Relaxed structures from a DFT study of the C vacancy at the C core of the basal 90° Shockley partial in SiC (P63mc)

They can include metastable forms and reference structures, such as a clean host or a free molecule. Learned potentials proposed many of the starting structures, and made any amorphous part.

The defect in the dipole's cell (C447Si448, charge +2), relaxed in r2SCAN:
895
Lattice="19.5304 -20.1947 -1.4829 17.7455 20.1947 1.5496 0 0 12.3107" pbc="T T T"
C 19.105 -17.971 -0.018
Si 20.897 -17.343 -0.013
C 20.986 -15.452 0.005
C 15.691 -15.424 -0.007
Si 17.463 -14.801 0.002
Si 22.774 -14.821 0.012
C 17.501 -12.908 0.02
C 22.817 -12.92 0.032
Si 15.737 -12.276 0.017
Si 21.041 -12.284 0.029
Si 26.389 -12.307 0.049
C 10.429 -10.413 0.02
C 15.736 -10.396 0.031
C 21.052 -10.391 0.043
Si 13.965 -9.78 0.028
Si 19.272 -9.759 0.041
C 8.648 -7.948 0.004
C 13.94 -7.898 0.04
Si 10.425 -7.365 0.028
C 10.418 -5.503 0.045
C 31.812 -5.315 0.032
Si 6.896 -4.937 0.009
Si 28.178 -4.573 0.038
C 6.943 -3.064 -0.03
C 33.736 -2.81 0.002
C 28.169 -2.6 0.004
Si 5.287 -2.282 -0.045
Si 31.966 -2.148 -0.016
C 26.399 -10.395 0.054
Si 24.618 -9.744 0.053
C 19.25 -7.863 0.056
C 24.615 -7.829 0.065
C 29.972 -7.823 0.053
Si 15.698 -7.259 0.05
Si 21.022 -7.229 0.064
Si 26.398 -7.174 0.068
C 15.642 -5.373 0.068
C 20.967 -5.338 0.082
C 26.383 -5.255 0.081
Si 12.158 -4.828 0.065
Si 17.393 -4.727 0.077
Si 22.737 -4.692 0.092
C 12.107 -2.946 0.094
C 17.27 -2.834 0.097
C 22.618 -2.798 0.12
Si 10.371 -2.423 0.127
Si 15.477 -2.219 0.096
Si 20.792 -2.186 0.11
Si 26.224 -2.074 0.132
C 15.229 -0.334 0.116
C 20.572 -0.303 0.129
Si 13.397 0.277 0.14
Si 18.768 0.323 0.113
Si 7.211 0.366 0.124
Si 24.046 0.37 0.191
C 9.917 -0.59 0.295
C 25.84 -0.219 0.299
C 8.454 -0.742 0.647
C 29.623 -0.193 1.307
Si 7.918 -2.432 1.411
Si 31.412 0.387 1.432
Si 18.245 -17.333 1.524
C 18.331 -15.442 1.54
Si 14.834 -14.777 1.535
Si 20.111 -14.811 1.549
Si 7.768 -7.374 1.547
C 7.785 -5.512 1.533
C 4.408 -2.886 1.485
C 31 -2.757 1.536
Si 2.681 -2.22 1.483
Si 34.665 -2.185 1.536
Si 29.208 -2.049 1.504
C 2.871 -0.32 1.462
C 34.88 -0.291 1.5
Si 4.639 0.312 1.463
Si 36.678 0.334 1.519
C 4.914 2.193 1.474
C 31.588 2.275 1.504
Si 6.734 2.835 1.488
Si 33.361 2.882 1.522
Si 28.166 3.021 1.527
C 6.81 4.707 1.51
C 28.179 4.87 1.542
Si 29.949 5.45 1.542
Si 10.43 10.443 1.544
C 15.798 12.31 1.534
C 21.09 12.273 1.541
Si 17.579 12.929 1.534
Si 22.856 12.859 1.545
Si 12.241 12.977 1.531
C 22.882 14.735 1.529
C 17.641 14.823 1.516
Si 19.425 15.447 1.514
Si 14.096 15.486 1.51
C 19.552 17.347 1.489
Si 17.803 17.994 1.485
C 23.654 -15.463 1.554
C 14.858 -12.893 1.553
C 20.154 -12.914 1.565
C 25.487 -12.934 1.585
Si 13.093 -12.273 1.552
Si 18.384 -12.282 1.562
Si 23.709 -12.287 1.577
C 13.089 -10.404 1.564
C 18.389 -10.394 1.576
C 23.724 -10.387 1.588
Si 11.315 -9.81 1.562
Si 16.615 -9.765 1.574
Si 21.941 -9.752 1.586
Si 27.291 -9.743 1.597
C 11.302 -7.943 1.568
C 16.587 -7.874 1.588
C 21.927 -7.849 1.6
C 27.295 -7.817 1.603
Si 13.059 -7.303 1.583
Si 18.353 -7.242 1.596
Si 23.706 -7.207 1.607
Si 29.079 -7.167 1.591
C 13.022 -5.427 1.604
C 18.293 -5.354 1.614
C 23.664 -5.309 1.625
C 29.092 -5.234 1.579
Si 9.553 -4.933 1.591
Si 14.758 -4.755 1.613
Si 20.053 -4.713 1.623
Si 30.923 -4.657 1.568
Si 25.444 -4.643 1.63
C 9.579 -3.098 1.627
C 14.652 -2.86 1.637
C 19.93 -2.82 1.645
Si 18.123 -2.201 1.638
C 17.909 -0.316 1.648
Si 16.096 0.309 1.65
C 10.493 2.077 1.619
C 15.935 2.201 1.627
C 21.248 2.23 1.637
C 26.431 2.391 1.637
Si 12.306 2.772 1.621
Si 17.702 2.837 1.625
Si 22.987 2.876 1.641
C 12.234 4.671 1.591
C 17.614 4.725 1.603
C 22.921 4.761 1.608
Si 8.628 5.3 1.558
Si 14.023 5.333 1.593
Si 19.38 5.363 1.602
Si 24.664 5.429 1.595
C 8.637 7.223 1.553
C 13.991 7.239 1.574
C 19.339 7.257 1.581
C 24.643 7.302 1.577
C 29.955 7.322 1.56
Si 12.205 7.868 1.565
Si 17.558 7.878 1.576
Si 22.868 7.89 1.579
Si 28.181 7.919 1.562
C 12.206 9.779 1.55
C 17.549 9.77 1.558
C 22.855 9.766 1.563
Si 15.775 10.408 1.552
Si 21.083 10.386 1.559
Si 26.399 10.374 1.564
C 25.35 -2.745 1.667
Si 12.877 -2.267 1.65
Si 23.485 -2.156 1.664
C 12.55 -0.385 1.712
C 23.216 -0.278 1.715
Si 21.417 0.338 1.672
Si 10.692 0.182 1.808
Si 26.623 0.545 1.881
Si 28.833 0.549 2.809
Si 7.281 0.304 2.882
Si 6.928 -4.856 3.044
C 7.007 -2.961 2.97
Si 5.307 -2.265 3.005
C 5.517 -0.356 2.956
C 32.24 -0.262 2.986
Si 2.033 0.326 3.009
Si 34.037 0.349 3.036
C 7.648 2.146 2.995
C 2.232 2.214 3.014
C 29.009 2.396 3.045
Si 4.032 2.844 3.021
C 16.894 17.363 3.03
C 19.105 -17.97 3.067
Si 20.897 -17.343 3.077
C 20.986 -15.452 3.089
C 15.691 -15.424 3.071
Si 17.463 -14.801 3.08
Si 22.774 -14.822 3.099
C 17.501 -12.908 3.097
C 22.816 -12.92 3.114
Si 15.737 -12.277 3.095
Si 21.041 -12.284 3.109
Si 26.39 -12.307 3.132
C 10.43 -10.416 3.098
C 15.737 -10.396 3.109
C 21.052 -10.391 3.121
C 26.399 -10.394 3.134
Si 13.965 -9.782 3.107
Si 19.272 -9.759 3.119
Si 24.618 -9.744 3.131
C 8.65 -7.957 3.086
C 13.942 -7.902 3.12
C 19.25 -7.863 3.133
C 24.615 -7.829 3.143
C 29.972 -7.822 3.131
Si 10.424 -7.365 3.11
Si 15.699 -7.261 3.129
Si 21.022 -7.229 3.141
Si 26.398 -7.174 3.145
C 10.414 -5.512 3.126
C 15.645 -5.376 3.148
C 31.812 -5.315 3.11
Si 12.145 -4.824 3.144
Si 28.178 -4.573 3.116
C 33.737 -2.81 3.082
C 28.169 -2.6 3.082
Si 31.966 -2.148 3.063
C 34.209 2.239 3.06
Si 9.545 2.699 3.128
Si 30.768 2.944 3.05
C 9.523 4.625 3.11
C 14.935 4.709 3.136
C 20.275 4.737 3.145
C 25.546 4.833 3.135
C 30.813 4.817 3.076
Si 11.323 5.302 3.122
Si 5.919 5.357 3.054
Si 16.712 5.354 3.136
Si 22.031 5.38 3.142
Si 27.301 5.465 3.091
C 11.31 7.221 3.105
C 16.671 7.252 3.117
C 21.995 7.267 3.121
C 27.296 7.328 3.099
Si 9.532 7.873 3.093
Si 14.886 7.874 3.11
Si 20.219 7.879 3.118
Si 25.52 7.909 3.112
C 9.537 9.791 3.084
C 14.881 9.773 3.093
C 20.205 9.764 3.101
C 25.512 9.774 3.105
Si 13.105 10.419 3.087
Si 18.435 10.4 3.094
Si 23.736 10.376 3.102
C 13.125 12.33 3.072
C 18.452 12.297 3.076
C 23.738 12.253 3.086
Si 14.917 12.945 3.07
Si 20.224 12.909 3.077
C 14.974 14.842 3.053
C 20.276 14.802 3.06
Si 22.047 15.405 3.064
Si 16.772 15.464 3.052
C 20.967 -5.338 3.159
C 26.383 -5.254 3.159
Si 17.395 -4.728 3.156
Si 22.737 -4.692 3.169
C 12.084 -2.935 3.178
C 17.276 -2.835 3.176
C 22.618 -2.798 3.198
Si 10.327 -2.409 3.198
Si 15.486 -2.219 3.178
Si 20.791 -2.187 3.187
Si 26.224 -2.074 3.209
C 15.244 -0.334 3.196
C 20.572 -0.303 3.204
Si 13.421 0.278 3.228
Si 18.767 0.323 3.187
C 13.241 2.169 3.167
C 18.604 2.215 3.168
C 23.866 2.261 3.186
Si 15.022 2.819 3.161
Si 20.358 2.85 3.17
Si 25.57 2.97 3.174
Si 24.046 0.37 3.268
C 9.866 -0.567 3.439
C 25.84 -0.219 3.377
C 8.298 -0.561 4.09
C 29.622 -0.193 4.384
Si 7.889 -2.39 4.497
C 2.906 -0.319 4.536
Si 4.702 0.308 4.528
Si 31.412 0.387 4.51
C 4.926 2.191 4.549
Si 18.243 -17.331 4.604
C 23.662 -15.474 4.637
C 18.33 -15.441 4.619
Si 14.833 -14.777 4.612
Si 20.109 -14.81 4.628
C 14.858 -12.893 4.631
C 20.152 -12.913 4.644
Si 13.093 -12.273 4.63
Si 18.383 -12.282 4.64
C 13.089 -10.405 4.643
Si 11.316 -9.811 4.64
C 11.304 -7.946 4.647
Si 7.765 -7.356 4.613
C 7.779 -5.49 4.592
Si 30.923 -4.657 4.646
C 4.43 -2.88 4.551
C 30.999 -2.757 4.614
Si 2.7 -2.217 4.557
Si 34.666 -2.184 4.619
Si 29.207 -2.049 4.582
C 34.881 -0.291 4.586
Si 36.679 0.334 4.61
C 31.588 2.276 4.582
Si 6.753 2.806 4.56
Si 33.36 2.882 4.6
Si 28.166 3.021 4.605
C 6.816 4.693 4.587
C 28.179 4.87 4.62
Si 8.629 5.299 4.636
Si 29.949 5.45 4.62
C 8.637 7.223 4.63
C 29.955 7.321 4.637
Si 12.207 7.87 4.642
Si 28.181 7.918 4.64
C 12.206 9.78 4.627
C 17.549 9.77 4.636
C 22.855 9.765 4.642
Si 10.43 10.443 4.622
Si 15.775 10.408 4.629
Si 21.086 10.391 4.636
Si 26.399 10.371 4.645
C 15.797 12.31 4.612
C 21.097 12.282 4.618
Si 17.578 12.929 4.612
Si 22.867 12.878 4.62
Si 12.241 12.978 4.609
C 17.638 14.823 4.595
C 22.905 14.763 4.6
Si 19.421 15.446 4.596
Si 14.097 15.487 4.589
C 19.542 17.346 4.576
Si 17.796 17.994 4.57
C 17.989 19.891 4.551
C 25.491 -12.947 4.667
Si 23.713 -12.292 4.657
C 18.389 -10.394 4.654
C 23.726 -10.389 4.667
Si 16.614 -9.765 4.652
Si 21.942 -9.753 4.664
Si 27.292 -9.742 4.675
C 16.588 -7.875 4.667
C 21.928 -7.85 4.678
C 27.296 -7.816 4.681
Si 13.058 -7.302 4.66
Si 18.353 -7.243 4.675
Si 23.706 -7.207 4.685
Si 29.079 -7.167 4.669
C 13.021 -5.427 4.678
C 18.294 -5.355 4.693
C 23.664 -5.309 4.703
C 29.092 -5.234 4.657
Si 9.544 -4.919 4.661
Si 14.757 -4.754 4.69
Si 20.054 -4.713 4.702
Si 25.444 -4.643 4.708
C 9.556 -3.081 4.706
C 14.654 -2.86 4.714
C 19.932 -2.82 4.723
C 25.35 -2.744 4.745
Si 12.878 -2.263 4.724
Si 18.127 -2.201 4.717
Si 23.485 -2.156 4.742
C 17.917 -0.316 4.726
Si 16.11 0.31 4.727
Si 21.416 0.338 4.749
C 10.509 2.084 4.693
C 15.939 2.202 4.703
C 21.248 2.23 4.715
C 26.43 2.391 4.715
Si 12.311 2.776 4.696
Si 17.704 2.838 4.702
Si 22.987 2.876 4.718
C 12.238 4.674 4.667
C 17.615 4.726 4.68
C 22.921 4.761 4.685
Si 14.026 5.336 4.669
Si 19.381 5.364 4.68
Si 24.664 5.429 4.673
C 13.992 7.241 4.651
C 19.339 7.257 4.659
C 24.643 7.301 4.655
Si 17.559 7.879 4.653
Si 22.868 7.89 4.657
C 12.572 -0.379 4.79
C 23.216 -0.278 4.793
Si 10.711 0.184 4.887
Si 26.623 0.545 4.959
Si 7.478 0.23 5.802
Si 28.832 0.549 5.887
C 5.63 -0.36 5.993
C 19.107 -17.969 6.142
C 15.69 -15.423 6.149
Si 6.928 -4.857 6.112
C 7.006 -2.978 6.054
Si 5.329 -2.255 6.071
Si 31.965 -2.148 6.141
C 32.238 -0.262 6.064
Si 2.082 0.322 6.093
Si 34.034 0.35 6.116
C 7.692 2.111 6.051
C 2.248 2.211 6.097
C 34.207 2.24 6.139
C 29.009 2.396 6.122
Si 4.057 2.828 6.103
Si 30.767 2.944 6.128
Si 5.932 5.335 6.137
C 13.126 12.331 6.15
Si 14.917 12.946 6.148
C 14.974 14.842 6.132
C 20.285 14.805 6.135
Si 22.06 15.414 6.133
Si 16.773 15.465 6.132
C 16.895 17.363 6.115
Si 20.901 -17.343 6.15
C 20.986 -15.452 6.165
Si 17.461 -14.8 6.158
Si 22.776 -14.825 6.174
C 17.5 -12.907 6.175
C 22.816 -12.923 6.19
Si 15.737 -12.276 6.173
Si 21.041 -12.284 6.186
Si 26.392 -12.309 6.208
C 10.429 -10.414 6.176
C 15.736 -10.395 6.187
C 21.053 -10.391 6.199
C 26.4 -10.395 6.211
Si 13.965 -9.78 6.185
Si 19.273 -9.759 6.197
Si 24.62 -9.745 6.209
C 8.648 -7.949 6.157
C 13.941 -7.898 6.199
C 19.25 -7.863 6.211
C 24.615 -7.83 6.221
C 29.972 -7.822 6.209
Si 10.423 -7.361 6.182
Si 15.699 -7.26 6.207
Si 21.023 -7.23 6.219
Si 26.399 -7.174 6.223
C 10.413 -5.507 6.198
C 15.644 -5.375 6.227
C 20.967 -5.339 6.237
C 26.383 -5.254 6.236
C 31.812 -5.315 6.188
Si 12.147 -4.824 6.218
Si 17.394 -4.728 6.234
Si 22.737 -4.692 6.247
Si 28.178 -4.572 6.194
C 33.736 -2.81 6.161
C 28.169 -2.6 6.159
C 13.253 2.175 6.241
C 18.604 2.215 6.246
Si 9.562 2.708 6.193
Si 15.029 2.824 6.237
Si 20.358 2.851 6.248
C 9.533 4.632 6.184
C 14.939 4.713 6.213
C 20.275 4.737 6.223
C 25.545 4.833 6.213
C 30.813 4.818 6.154
Si 11.329 5.307 6.198
Si 16.714 5.356 6.214
Si 22.031 5.38 6.22
Si 27.301 5.465 6.169
C 11.313 7.225 6.183
C 16.672 7.253 6.195
C 21.995 7.267 6.199
C 27.295 7.328 6.177
Si 9.534 7.873 6.17
Si 14.887 7.877 6.187
Si 20.219 7.881 6.195
Si 25.52 7.908 6.19
C 9.537 9.792 6.161
C 14.882 9.774 6.17
C 20.206 9.767 6.178
C 25.511 9.772 6.183
Si 13.105 10.421 6.164
Si 18.436 10.401 6.172
Si 23.737 10.38 6.178
C 18.455 12.299 6.153
C 23.739 12.259 6.161
Si 20.229 12.913 6.153
C 12.094 -2.94 6.252
C 17.276 -2.835 6.255
C 22.619 -2.798 6.276
Si 10.343 -2.413 6.262
Si 15.486 -2.219 6.256
Si 20.793 -2.187 6.265
Si 26.223 -2.074 6.287
C 15.26 -0.333 6.272
C 20.573 -0.303 6.283
Si 13.448 0.284 6.295
Si 18.769 0.323 6.267
Si 24.045 0.37 6.346
C 23.866 2.261 6.264
Si 25.57 2.97 6.251
C 9.927 -0.58 6.517
C 25.84 -0.219 6.454
C 8.387 -0.567 7.137
Si 7.908 -2.387 7.548
C 29.621 -0.193 7.462
C 4.457 -2.875 7.634
Si 2.724 -2.215 7.637
C 2.989 -0.322 7.623
Si 4.85 0.285 7.603
Si 31.41 0.387 7.588
C 4.971 2.171 7.631
Si 6.808 2.743 7.626
Si 17.811 17.995 7.65
C 18.018 19.891 7.634
Si 18.243 -17.33 7.678
C 23.665 -15.478 7.707
C 18.329 -15.44 7.695
Si 14.832 -14.776 7.69
Si 20.108 -14.809 7.703
C 14.857 -12.893 7.708
C 20.152 -12.913 7.72
C 25.492 -12.95 7.738
Si 13.092 -12.273 7.707
Si 18.382 -12.282 7.718
Si 23.714 -12.293 7.731
C 13.088 -10.404 7.72
C 18.389 -10.393 7.732
C 23.727 -10.39 7.744
Si 11.315 -9.808 7.717
Si 16.615 -9.765 7.73
Si 21.943 -9.753 7.742
C 11.301 -7.941 7.724
C 16.588 -7.875 7.744
Si 7.765 -7.362 7.687
Si 13.056 -7.298 7.739
Si 29.079 -7.167 7.747
C 7.782 -5.495 7.665
C 29.092 -5.234 7.735
Si 9.547 -4.92 7.731
Si 30.922 -4.657 7.723
C 30.998 -2.757 7.692
Si 34.668 -2.184 7.694
Si 29.207 -2.049 7.659
C 34.884 -0.291 7.66
Si 36.685 0.335 7.682
C 31.587 2.276 7.66
Si 33.359 2.883 7.678
Si 28.166 3.021 7.682
C 6.839 4.657 7.67
C 12.247 4.684 7.744
C 28.179 4.87 7.698
Si 8.638 5.297 7.711
Si 14.031 5.341 7.746
Si 29.949 5.451 7.697
C 8.639 7.222 7.708
C 13.995 7.245 7.729
C 19.339 7.258 7.737
C 24.643 7.302 7.733
C 29.955 7.321 7.715
Si 12.209 7.873 7.719
Si 17.559 7.88 7.731
Si 22.868 7.891 7.734
Si 28.181 7.919 7.717
C 12.207 9.783 7.705
C 17.55 9.772 7.714
C 22.856 9.766 7.719
Si 10.43 10.444 7.699
Si 15.776 10.409 7.707
Si 21.087 10.393 7.714
Si 26.398 10.376 7.719
C 15.799 12.311 7.69
C 21.098 12.282 7.695
Si 17.581 12.93 7.689
Si 22.867 12.88 7.695
Si 12.241 12.978 7.687
C 17.644 14.825 7.673
C 22.907 14.762 7.675
Si 19.431 15.449 7.672
Si 14.096 15.486 7.667
C 19.561 17.349 7.655
Si 27.292 -9.742 7.752
C 21.928 -7.851 7.756
C 27.296 -7.816 7.758
Si 18.354 -7.243 7.752
Si 23.707 -7.207 7.762
C 13.017 -5.419 7.759
C 18.294 -5.355 7.77
C 23.664 -5.309 7.781
Si 14.756 -4.753 7.768
Si 20.055 -4.713 7.779
Si 25.444 -4.643 7.786
C 9.555 -3.089 7.768
C 14.65 -2.859 7.794
C 19.933 -2.82 7.801
C 25.35 -2.744 7.823
Si 12.873 -2.259 7.799
Si 18.127 -2.201 7.795
Si 23.485 -2.156 7.82
C 17.917 -0.316 7.807
Si 16.109 0.311 7.809
Si 21.417 0.338 7.828
C 10.537 2.104 7.761
C 15.938 2.204 7.783
C 21.248 2.23 7.793
C 26.43 2.391 7.793
Si 12.327 2.789 7.768
Si 17.704 2.839 7.781
Si 22.987 2.876 7.796
C 17.615 4.727 7.758
C 22.921 4.761 7.763
Si 19.381 5.364 7.757
Si 24.664 5.429 7.751
C 12.612 -0.373 7.852
C 23.216 -0.278 7.871
Si 10.792 0.211 7.922
Si 26.622 0.545 8.037
Si 7.957 0.174 8.87
Si 28.831 0.549 8.965
C 7.036 -2.966 9.14
C 5.78 -0.396 9.138
C 32.238 -0.262 9.14
Si 2.092 0.321 9.149
C 19.107 -17.97 9.214
Si 20.9 -17.343 9.218
C 20.986 -15.452 9.238
C 15.69 -15.424 9.226
Si 17.462 -14.8 9.235
Si 22.775 -14.824 9.243
C 8.647 -7.945 9.236
Si 6.928 -4.893 9.177
C 33.736 -2.81 9.236
C 28.168 -2.6 9.237
Si 5.345 -2.253 9.169
Si 31.966 -2.148 9.218
Si 34.034 0.351 9.19
C 7.784 2.068 9.162
C 2.253 2.21 9.165
C 34.206 2.24 9.215
C 29.008 2.396 9.2
Si 4.065 2.823 9.163
Si 30.766 2.944 9.206
C 30.812 4.818 9.232
Si 5.937 5.33 9.2
Si 27.301 5.466 9.247
Si 9.535 7.873 9.247
C 9.538 9.791 9.239
C 14.882 9.775 9.249
Si 13.105 10.421 9.242
Si 18.436 10.402 9.249
C 13.126 12.331 9.228
C 18.457 12.3 9.231
C 23.738 12.259 9.238
Si 14.918 12.946 9.225
Si 20.231 12.914 9.23
C 14.976 14.842 9.209
C 20.291 14.807 9.213
Si 22.066 15.419 9.205
Si 16.775 15.465 9.208
C 16.898 17.363 9.189
C 17.5 -12.907 9.253
C 22.816 -12.923 9.264
Si 15.737 -12.276 9.251
Si 21.041 -12.284 9.262
Si 26.391 -12.308 9.281
C 10.428 -10.412 9.254
C 15.736 -10.396 9.264
C 21.053 -10.391 9.276
C 26.4 -10.395 9.287
Si 13.965 -9.78 9.262
Si 19.273 -9.759 9.274
Si 24.619 -9.745 9.286
C 13.942 -7.899 9.274
C 19.25 -7.863 9.289
C 24.615 -7.83 9.298
C 29.972 -7.823 9.287
Si 10.423 -7.361 9.261
Si 15.699 -7.26 9.284
Si 21.023 -7.23 9.297
Si 26.399 -7.174 9.301
C 10.409 -5.501 9.275
C 15.644 -5.374 9.303
C 20.967 -5.338 9.315
C 26.383 -5.254 9.314
C 31.812 -5.315 9.265
Si 12.136 -4.804 9.293
Si 17.395 -4.727 9.311
Si 22.737 -4.692 9.325
Si 28.178 -4.573 9.271
C 12.042 -2.906 9.326
C 17.276 -2.834 9.331
Si 10.271 -2.339 9.307
Si 15.486 -2.217 9.332
Si 20.792 -2.186 9.344
Si 18.768 0.323 9.347
C 13.246 2.175 9.326
C 18.604 2.216 9.325
C 23.866 2.261 9.342
Si 9.599 2.736 9.274
Si 15.025 2.823 9.319
Si 20.358 2.851 9.327
Si 25.57 2.97 9.329
C 9.548 4.646 9.262
C 14.938 4.713 9.292
C 20.275 4.738 9.301
C 25.546 4.833 9.291
Si 11.337 5.315 9.275
Si 16.714 5.355 9.292
Si 22.031 5.38 9.298
C 11.317 7.23 9.26
C 16.672 7.253 9.273
C 21.995 7.268 9.277
C 27.295 7.328 9.255
Si 14.888 7.877 9.266
Si 20.219 7.881 9.273
Si 25.52 7.91 9.267
C 20.207 9.767 9.255
C 25.511 9.776 9.26
Si 23.736 10.38 9.255
C 22.618 -2.798 9.354
Si 26.223 -2.074 9.365
C 9.824 -0.475 9.447
C 15.253 -0.332 9.356
C 20.572 -0.303 9.362
Si 13.436 0.284 9.381
Si 24.045 0.37 9.424
C 25.839 -0.219 9.532
C 29.622 -0.194 10.54
Si 4.801 0.286 10.646
C 4.444 -2.882 10.711
Si 7.822 -2.819 10.749
Si 2.711 -2.218 10.707
Si 29.207 -2.049 10.737
C 2.963 -0.324 10.679
C 34.883 -0.291 10.732
Si 36.683 0.335 10.748
Si 31.41 0.387 10.665
C 4.961 2.17 10.695
C 31.587 2.276 10.737
Si 6.793 2.755 10.677
C 6.833 4.662 10.731
C 17.644 14.824 10.749
Si 19.43 15.448 10.747
Si 14.096 15.486 10.744
C 19.562 17.346 10.725
Si 17.812 17.995 10.721
C 18.024 19.891 10.699
Si 18.244 -17.332 10.754
C 23.66 -15.472 10.779
C 18.33 -15.441 10.772
Si 14.833 -14.776 10.768
Si 20.109 -14.81 10.779
C 14.858 -12.893 10.786
C 20.153 -12.913 10.797
C 25.49 -12.944 10.811
Si 13.092 -12.273 10.785
Si 18.383 -12.282 10.795
Si 23.712 -12.291 10.807
C 13.088 -10.404 10.797
C 18.389 -10.394 10.809
C 23.726 -10.389 10.821
Si 11.315 -9.809 10.794
Si 16.615 -9.765 10.807
Si 21.942 -9.753 10.819
Si 27.291 -9.742 10.829
C 11.302 -7.942 10.8
C 16.588 -7.874 10.821
C 21.928 -7.85 10.834
C 27.296 -7.817 10.836
Si 7.768 -7.362 10.771
Si 13.057 -7.298 10.811
Si 18.353 -7.242 10.83
Si 23.706 -7.207 10.84
Si 29.079 -7.167 10.824
C 7.781 -5.471 10.76
C 13.017 -5.419 10.826
C 18.294 -5.354 10.848
C 29.092 -5.234 10.812
Si 9.573 -4.933 10.817
Si 14.755 -4.751 10.841
Si 30.923 -4.657 10.801
C 30.999 -2.757 10.769
Si 34.667 -2.184 10.769
Si 33.359 2.883 10.754
Si 28.166 3.021 10.76
C 12.241 4.678 10.824
C 17.614 4.726 10.836
C 22.921 4.761 10.841
C 28.179 4.87 10.775
Si 8.636 5.295 10.786
Si 14.027 5.337 10.826
Si 19.38 5.364 10.835
Si 24.664 5.43 10.828
Si 29.949 5.451 10.775
C 8.639 7.221 10.786
C 13.993 7.242 10.807
C 19.339 7.257 10.814
C 24.643 7.302 10.81
C 29.954 7.322 10.793
Si 12.208 7.872 10.799
Si 17.559 7.879 10.809
Si 22.868 7.891 10.812
Si 28.18 7.92 10.795
C 12.207 9.782 10.784
C 17.55 9.771 10.791
C 22.856 9.767 10.797
Si 10.43 10.443 10.777
Si 15.775 10.408 10.785
Si 21.086 10.391 10.792
Si 26.398 10.377 10.797
C 15.799 12.311 10.767
C 21.099 12.283 10.774
Si 17.581 12.93 10.766
Si 22.868 12.875 10.773
Si 12.241 12.978 10.764
C 22.907 14.764 10.755
C 23.664 -5.309 10.858
Si 20.054 -4.713 10.857
Si 25.444 -4.643 10.864
C 9.565 -3.043 10.866
C 14.643 -2.857 10.862
C 19.931 -2.82 10.879
C 25.35 -2.745 10.9
Si 12.863 -2.257 10.865
Si 18.125 -2.201 10.873
Si 23.485 -2.156 10.898
C 12.531 -0.378 10.919
C 17.914 -0.315 10.886
C 23.216 -0.278 10.949
Si 16.103 0.31 10.889
Si 21.417 0.339 10.906
C 10.509 2.103 10.855
C 15.936 2.203 10.863
C 21.248 2.23 10.871
C 26.43 2.391 10.871
Si 12.313 2.78 10.857
Si 17.703 2.838 10.859
Si 22.987 2.876 10.874
Si 10.655 0.199 10.972
Si 26.623 0.545 11.115
Si 28.832 0.549 12.043
C 32.239 -0.262 12.217
Si 2.062 0.322 12.216
C 2.244 2.21 12.236
Si 4.049 2.832 12.233
C 5.528 -0.373 12.258
Si 34.035 0.35 12.265
C 7.657 2.145 12.252
C 34.208 2.24 12.291
C 29.009 2.396 12.278
Si 30.767 2.944 12.283
C 9.525 4.626 12.344
C 30.813 4.818 12.31
Si 5.929 5.342 12.268
Si 27.301 5.466 12.325
C 11.311 7.222 12.338
C 27.295 7.328 12.332
Si 9.533 7.873 12.325
Si 14.886 7.875 12.344
Si 25.52 7.909 12.345
C 9.537 9.791 12.316
C 14.882 9.773 12.326
C 20.205 9.765 12.332
C 25.511 9.775 12.338
Si 13.105 10.42 12.32
Si 18.435 10.4 12.327
Si 23.738 10.379 12.333
C 13.126 12.331 12.306
C 18.455 12.298 12.309
C 23.74 12.262 12.318
Si 14.918 12.945 12.303
Si 20.228 12.91 12.309
C 14.975 14.842 12.286
C 20.286 14.804 12.29
Si 22.06 15.407 12.291
Si 16.774 15.464 12.283
C 16.896 17.363 12.261
C 13.239 2.169 12.403
C 18.604 2.215 12.402
C 23.866 2.261 12.419
Si 9.559 2.704 12.363
Si 15.021 2.818 12.396
Si 20.358 2.851 12.404
Si 25.57 2.97 12.407
C 14.934 4.709 12.371
C 20.275 4.737 12.379
C 25.546 4.833 12.368
Si 11.325 5.303 12.355
Si 16.711 5.353 12.37
Si 22.031 5.38 12.376
C 16.671 7.252 12.35
C 21.995 7.267 12.354
Si 20.219 7.879 12.35
C 18.006 19.89 13.769
